Calculated properties

RbH2SI in Pmma | HSE06 | E$_{form}$: -0.78 eV per atom